1. SrSnZr2O6 (P4/mmm): PBE mean atomic volume 14.5 A^3/atom
2. orthorhombic ZnGeN2 (Pna21), -3% equibiaxial strain in (001): PBE computed energy band gap 1.81 eV [lab value: unstrained ZnGeN2 (Pna21): band gap 3.3 eV (approximate value)]
3. K2TaVO6 (P4/mmm), under an applied pressure of 4 GPa: PBEsol lattice parameter a 3.887 Å, c-axis length 7.697 Å, mass density 5.800 g cm⁻³, average distance from each atom to its closest neighbor 2.062 Å, average V-site bond length (6 nearest neighbors) 1.913 Å
4. cubic SrTiO3: PBE K_0 169 GPa [lab value: bulk modulus 179 GPa]
5. Rb3NbO8 (I-42m): PBE lowest zone-centre optic mode frequency (negative when imaginary) 32.40 cm⁻¹, average ε_∞ 2.691, orientationally averaged refractive index in the long-wavelength limit 1.640, birefringence (n_e − n_o) -0.013
6. Ru2P (Pnma), -0.5% biaxial strain in the (001) plane: AM05 DOS within ~0.4 eV of E_F 0.883 states/eV per atom
7. TiMoTe4 (P21/m), -3% equibiaxial strain in (001): SCAN DOS within ~0.4 eV of E_F 0.399 states/eV per atom
8. LiSr3SbO6 (R-3c): r²SCAN+D3(BJ) elastic constant C33 191.6 GPa, elastic constant C44 46.19 GPa, isotropic Poisson ratio (VRH) 0.271, v_L (polycrystal) 5.760 km/s, transverse wave speed c_T in a polycrystalline solid 3.227 km/s, Debye characteristic temperature from elastic data 444.9 K
9. BiSbTe3, freestanding sheet, in-plane strain: +1.5%, biaxial: rSCAN ionization potential (IP) 5.43 eV
10. cubic perovskite KNbO3, (001)-plane biaxial strain: +2%, cell clamped out of plane: PBEsol computed energy band gap 1.41 eV
11. Ge7C (P3m1): GFN1-xTB (tight binding) (remark: without LO-TO splitting) maximum zone-center phonon frequency (no LO-TO splitting) 510 cm⁻¹
12. WMoGeSi3 (Amm2), +0.5% biaxial strain in the (100) plane: PET-OMat-S (machine-learned potential) mean atomic volume 14.1 A^3/atom
13. Ru7Pt (Im-3m): PBE spin polarization P close to the Fermi level 3.67 %, maximum local spin moment 0.827 μB
14. ordered Na0.75Li0.25S (P-3m1), -2.4% equibiaxial strain in (0001): SevenNet-l3i5+D3(BJ) (machine-learned potential) E_strained − E_unstrained 5.703 meV/atom, mean in-plane stress σ_∥ (positive = tensile) -2.076 GPa
15. ordered Hf0.5Ti0.5O2 (Pmmm), [001]–[100] shear strain: +6.75%: r2SCAN average distance from each atom to its closest neighbor 1.988 Å, shortest Hf–X distance (X in the first shell) 2.015 Å, d_max from Hf to its first coordination shell 2.083 Å
16. Mg6P3As (R-3m): PBEsol lowest zone-centre optic mode frequency (negative when imaginary) -50.93 cm⁻¹
17. InLi3H8N4 (I-4): revTPSS CBM effective mass 1.15 m0
18. W2Mo2Se5Te3 (P3m1), uniaxial ε_[11-20] = -3%, ε_⊥ = 0: rev-vdW-DF2 E_strained − E_unstrained 11.30 meV/atom, tension-positive uniaxial stress -5.550 GPa
19. Cd2LiGe (F-43m), at 1.5 GPa: r²SCAN+D3(BJ) mean atomic volume 18.4 A^3/atom
20. Ca4In2Mn2O11 (P4/mmm): PBEsol (remark: not the ground state) DOS within ~0.4 eV of E_F 0.131 states/eV per atom, spin polarization P close to the Fermi level 86.20 %, maximum local spin moment 2.604 μB
21. CdZn2Te3 (P3m1): PBE lattice parameter a 4.466 Å, c-axis length 11.00 Å, mass density 5.470 g cm⁻³, average distance from each atom to its closest neighbor 2.703 Å, shortest Cd–X distance (X in the first shell) 2.810 Å, d_max from Cd to its first coordination shell 2.847 Å
22. PbZnS2 (P-6m2), at 1 GPa: rev-vdW-DF2 relative volume variation -5.348 %
23. Sr2TiSnO6 (P4/mmm), ordered, space group P4/mmm, 33% unlike pairs: PBEsol mean atomic volume 12.6 A^3/atom
24. delafossite CuAlO2 (R-3m), -1.2% equibiaxial strain in (0001): PBEsol computed E_g (direct) 2.527 eV